First-principles data

Q: What does HSE give for orthorhombic ordered In0.8Al0.2P0.8Sb0.2 (Imm2) (under 4 GPa)?
A: The strong-absorption edge at α = 10 × 10⁴ cm⁻¹ is 2.749 eV, the reflectivity at 589 nm is 29.83 %, the refractive index at 589 nm is 3.396 and the extinction coefficient at 193 nm is 2.807.

Task: estimate the DFT-LDA result for Na2HF (P4/mmm).
Answer: strong-absorption edge at α = 10 × 10⁴ cm⁻¹ 4.731 eV, reflectivity at 589 nm 5.681 %, refractive index at 589 nm 1.626, extinction coefficient at 589 nm 0.000, refractive index at 193 nm 1.343 and extinction coefficient at 193 nm 1.283

Experiment gives Al2SiO5 (Pnnm) a refractive index of 1.639 (andalusite).
Task: estimate the mBEEF result for andalusite (Al2SiO5).
Answer: strong-absorption edge at α = 10 × 10⁴ cm⁻¹ 8.105 eV, reflectivity at 589 nm 5.444 %, refractive index at 589 nm 1.609, extinction coefficient at 589 nm 0.000, refractive index at 193 nm 1.782 and extinction coefficient at 193 nm 0.026

Q: What does HSE give for tetragonal HfV2WO10 (P4)?
A: The strong-absorption edge at α = 10 × 10⁴ cm⁻¹ is 4.497 eV, the reflectivity at 589 nm is 14.02 %, the refractive index at 589 nm is 2.197, the extinction coefficient at 589 nm is 0.000, the refractive index at 193 nm is 1.875 and the extinction coefficient at 193 nm is 1.353.

Task: estimate the r²SCAN result for rhombohedral Y6WO12 (R-3).
Answer: strong-absorption edge at α = 10 × 10⁴ cm⁻¹ 4.022 eV, reflectivity at 589 nm 13.51 %, refractive index at 589 nm 2.163, extinction coefficient at 589 nm 0.000, refractive index at 193 nm 2.446 and extinction coefficient at 193 nm 0.431

Q: What does ωB97X give for monoclinic Cu3AgZn2Si2Te8 (C2) ((010)-plane biaxial strain: +1%)?
A: The strong-absorption edge at α = 10 × 10⁴ cm⁻¹ is 5.432 eV, the reflectivity at 589 nm is 16.56 %, the refractive index at 589 nm is 2.372, the extinction coefficient at 589 nm is 0.000, the refractive index at 193 nm is 3.056 and the extinction coefficient at 193 nm is 0.968.

Q: What does r²SCAN give for MgB2GeO6 (R-3)?
A: The strong-absorption edge at α = 10 × 10⁴ cm⁻¹ is 6.523 eV, the reflectivity at 589 nm is 7.868 %, the refractive index at 589 nm is 1.780, the extinction coefficient at 589 nm is 0.000, the refractive index at 193 nm is 2.120 and the extinction coefficient at 193 nm is 0.120.

Task: estimate the revPBE0 result for rhombohedral ordered IrBiTe0.25S0.75 (R3).
Answer: strong-absorption edge at α = 10 × 10⁴ cm⁻¹ 2.358 eV, reflectivity at 589 nm 42.90 %, refractive index at 589 nm 4.796, extinction coefficient at 589 nm 0.022, refractive index at 193 nm 1.988 and extinction coefficient at 193 nm 2.813

Q: What does TASK give for tetragonal Ba2CdSe2F2 (P-4m2)?
A: The strong-absorption edge at α = 10 × 10⁴ cm⁻¹ is 4.300 eV, the reflectivity at 589 nm is 11.87 %, the refractive index at 589 nm is 2.051, the extinction coefficient at 589 nm is 0.000, the refractive index at 193 nm is 2.063 and the extinction coefficient at 193 nm is 0.970.

Q: What does r²SCAN give for monoclinic BaP3 (P21/c)?
A: The strong-absorption edge at α = 10 × 10⁴ cm⁻¹ is 2.086 eV, the reflectivity at 589 nm is 36.74 %, the refractive index at 589 nm is 4.008, the extinction coefficient at 589 nm is 0.515, the refractive index at 193 nm is 1.894 and the extinction coefficient at 193 nm is 2.046.

Task: estimate the TASK result for rhombohedral TiSn3S6Se2 (R-3m).
Answer: strong-absorption edge at α = 10 × 10⁴ cm⁻¹ 1.787 eV, reflectivity at 589 nm 26.97 %, refractive index at 589 nm 3.012, extinction coefficient at 589 nm 0.632, refractive index at 193 nm 2.338 and extinction coefficient at 193 nm 1.566

Task: estimate the r²SCAN result for cubic rubidium hexafluoroscandate (Fm-3m).
Answer: strong-absorption edge at α = 10 × 10⁴ cm⁻¹ 8.090 eV, reflectivity at 589 nm 3.437 %, refractive index at 589 nm 1.455, extinction coefficient at 589 nm 0.000, refractive index at 193 nm 1.595 and extinction coefficient at 193 nm 0.000

Task: estimate the HSE06+D3(BJ) result for rhombohedral ordered Hf0.75Ti0.25Se2 (R-3m) (in the Hf3ZrSe8 lattice).
Answer: strong-absorption edge at α = 10 × 10⁴ cm⁻¹ 1.871 eV, reflectivity at 589 nm 37.33 %, refractive index at 589 nm 3.950, extinction coefficient at 589 nm 0.841, refractive index at 193 nm 2.139 and extinction coefficient at 193 nm 1.748

Task: estimate the evGW0@r2SCAN result for CsKO8BrCl (R3m).
Answer: strong-absorption edge at α = 10 × 10⁴ cm⁻¹ 10.15 eV, reflectivity at 589 nm 3.928 %, refractive index at 589 nm 1.494, extinction coefficient at 589 nm 0.000, refractive index at 193 nm 1.568 and extinction coefficient at 193 nm 0.000

Q: What does r2SCAN0 give for rhombohedral YSc3O6 (R-3)?
A: The strong-absorption edge at α = 10 × 10⁴ cm⁻¹ is 7.305 eV, the reflectivity at 589 nm is 9.209 %, the refractive index at 589 nm is 1.871, the extinction coefficient at 589 nm is 0.000, the refractive index at 193 nm is 2.223 and the extinction coefficient at 193 nm is 0.000.

Experiment gives Sb2S3 (amorphous) a refractive index of 3.148 (at 633 nm, ellipsometry).
Task: estimate the GGA-PBEsol result for Sb2S3 (R-3c) (remark: doubtful: it relaxed to a cell whose proportions differ from the given one's by over 8%).
Answer: strong-absorption edge at α = 10 × 10⁴ cm⁻¹ 1.264 eV, reflectivity at 589 nm 50.78 %, refractive index at 589 nm 4.662, extinction coefficient at 589 nm 2.415, refractive index at 193 nm 1.297 and extinction coefficient at 193 nm 1.788